Computed values

[r2SCAN] trigonal PbBAsO5 (space group P3_1, trigonal): ion-clamped dielectric constant = 3.70, ε_ion = 13.9, optical refractive index = 1.92, birefringence δ = 0.049, normal-incidence reflectance below the band gap = 0.100, electronic polarizability αe = 11.6 Å³ per formula unit